Formula; Symmetry; Functional; Reflectance (450 nm) [%]; Reflectance (550 nm) [%]; Reflectance (633 nm) [%]; Reflectance (650 nm) [%]
monoclinic Sc2Pt2Al3Ge; Cm; r²SCAN; 50; 52; 54; 55